Simulation summary

optPBE-vdW run on monoclinic Sn7Au2Ni4 (C2/m, no. 12), (1 0 0) surface plane, d_slab = 13.2 Å finished: work function = 4.62 eV
HISS+SOC run on KHBr2 (I4/mcm) finished: calculated smallest direct gap = 5.840 eV, hole mass (harmonic mean over directions) = 1.060 m_e
optB88-vdW run on GeSc2Te4 (I-4) finished: calculated band gap = 0.36 eV
DFT (LDA) run on rhombohedral GaZnCu2Y4 (R-3m, no. 166), neutral antisite Ga on the Y sublattice (next to 4 Cu, 1 Ga and 3 Zn), cell size N_atoms = 32 finished: density of states within about 0.4 eV of the Fermi level = 0.821 states/eV per atom